formula & symmetry & system & functional & remark & result \\
\hline
AlCd3ScO6 & R3m & P = 16 GPa & GW (G₀W₀@PBEsol) & - & computed Eg 1.85 eV \\
BiNbO4 & C2/c & -2% biaxial strain in the (001) plane & HSE & - & lowest zone-centre optic mode frequency (negative when imaginary) 74.93 cm^-1 \\
MgPb2Br5Cl & Cm & - & SCAN+rVV10 & doubtful: it includes the strain energy of another functional's geometry & enthalpy of formation -1.42 eV per atom \\
AgLiCl2 & P-4m2 & - & AM05 & - & static dielectric constant 5.7 \\
ZnHg3Se2Te2 & Amm2 & - & r²SCAN & without LO-TO splitting & maximum zone-center phonon frequency (no LO-TO splitting) 167 cm^-1 \\
ZnCu5Se & P4/mmm & - & TM & - & average volume per atom 13.3 Å^3/atom \\
Ge6SSeTe4 & P3m1 & -1% biaxial strain parallel to (0001) & LC-ωPBE & - & computed Eg 3.61 eV \\
ordered InAs0.5Sb0.5 & R3m & - & r²SCAN & - & a-axis length 4.481 Å; c 43.92 Å; D_calc 5.563 g/cm3; mean nearest-neighbour (NN) spacing 2.709 Å \\
ZnGaYLa & F-43m & - & HSE & - & electronic density of states near the Fermi level (within about 0.2 eV) 0.535 states/eV per atom; average Fermi velocity 4.285 10⁵ m/s; G_Hill 38.24 GPa; VRH-averaged elastic modulus E 94.19 GPa; single-crystal elastic constant C11 91.85 GPa; single-crystal elastic constant C12 41.82 GPa \\
ordered Zn0.6Hg0.4Te & R3m & - & GGA-PBEsol & - & lowest zone-centre optic mode frequency (negative when imaginary) 18.71 cm^-1 \\
In3AlSc4O12 & P-1 & - & GGA-PBEsol & - & G_Hill 64.88 GPa; VRH-averaged elastic modulus E 172.7 GPa; highest Γ-point phonon frequency of the simulation cell 659.8 cm^-1; Poisson's ratio (Hill) 0.331; aggregate compressional wave velocity VP 6.829 km s⁻¹; vt (polycrystal) 3.433 km s⁻¹ \\
VCo & Cmmm & - & GGA-PBEsol & - & electronic density of states near the Fermi level (within about 0.2 eV) 1.168 states/eV per atom; average Fermi velocity 2.234 10⁵ m/s; spin polarization ratio near the Fermi energy -2.38 %; max. atomic spin moment ms 0.185 μ_B \\